Formula & Symmetry & System & Method & Remark & Base-10 logarithm of the number of vacancies per host atom needed to bind half of the oxygen atoms at 100 °C & Base-10 logarithm of the number of vacancies per host atom needed to bind half of the oxygen atoms at 400 °C & Base-10 logarithm of the number of vacancies per host atom needed to bind half of the oxygen atoms at 800 °C \\
\hline
ZrN & Fm$\bar{3}$m & O bound to the N vacancy & RPBE on rescaled r2SCAN geometries & not checked against measurements & -53.0 & -29.7 & -18.9 \\
MoSi2 & I4/mmm & O trapped at a vacancy of Si & r2SCAN+rVV10 on rescaled r2SCAN geometries & not checked against measurements & -29.7 & -16.8 & -10.9 \\